Calculated properties

* Ca2AuGa3 (Cm), -2.4% uniaxial strain along [001]: r²SCAN+SOC electronic DOS in a window of about ±0.2 eV centered on the Fermi energy 0.344 states/eV per atom, strain energy 3.314 meV atom⁻¹, applied uniaxial stress (σ > 0 for tension) -2.212 GPa
* KYTe2 (P-3m1): r2SCAN lowest optical phonon frequency at Γ (imaginary shown as negative) 82.91 cm-1, Tr(κL)/3 at 300 K 3.000 W/(m K), κL (⊥ c, 300 K) 3.636 W/(m K), lattice thermal conductivity in the c direction at 300 K 1.728 W/(m K), lattice thermal conductivity (κxx + κyy + κzz)/3 at 300 K with one isotope per element 3.055 W/(m K)
* YNi₃ZnAl (P2/m), lattice fixed to that of CaNi₃ZnAl: PBEsol electron-phonon coupling strength λ 0.292, electronic mean free path ℓ at 300 K 7.817 nm
* zinc-blende beryllium selenide (F-43m), (111) in-plane biaxial strain of -2.4%: CAM-B3LYP calculated energy gap 6.3 eV [measured: unstrained BeSe (F-43m): band gap = 4.0 eV]
* Sr₃Ga₂SnSi (Imm2), shear strain of +2.25% between the [001] and [100] directions: r2SCAN average nearest-neighbor distance 2.874 Å, shortest Sn nearest-neighbour distance 2.657 Å, longest Sn bond length in the first coordination shell 2.674 Å
* Ag₅Sn (C2): AM05 (remark: doubtful: it includes the strain energy of another functional's geometry) formation energy 0.0 eV atom⁻¹
* Na₂Li₂HfO₄ (C2/m): TASK calculated lowest direct bandgap 5.550 eV
* Ba₂CdIn (Fm-3m), lattice fixed to that of Ba₂ZnIn: r²SCAN+D4 electronic DOS in a window of about ±0.2 eV centered on the Fermi energy 0.749 states/eV per atom, Fermi-surface average of vF 4.831 10⁵ m/s
* CsMgZnBO3Br2 (R3): r2SCAN (remark: doubtful) hole effective mass mh* harmonically averaged over directions 2.446 m₀
* Ti₂TaCu₆ (P6/mmm): r2SCAN formation energy -0.1 eV atom⁻¹
* YTeH (P-6m2): PBEsol C13 42.52 GPa, C33 155.3 GPa, C44 69.52 GPa, VRH Poisson's ratio 0.195, longitudinal acoustic velocity (polycrystalline average) 4.926 km/s, transverse acoustic velocity vT in polycrystalline form 3.032 km/s
* Cr₆AlGa₂C₃ (C2/m): r2SCAN (remark: doubtful) calculated energy gap 0.0 eV